Calculated properties

crystal, symmetry, method, CBM effective mass [m₀]
CsRbSrS₂O₈, R3m, r²SCAN+D3(BJ), 0.48
BaSrScSbO6, Cm, PBEsol, 0.59